Simulation summary

crystal; space group; theory; formation enthalpy [eV/atom]
monoclinic V4Ca6KO17; C2/m, #12; r2SCAN+U; -2.85